Mg4Au3Al (space group R-3m) by GGA-PBEsol => atomic volume 17.6 Å3/atom